Calculated properties

Task: estimate the DFT-PBEsol result for Cd2P3 [C2/m].
Answer: DOS near E_F (about ±0.4 eV) 0.300 states/eV per atom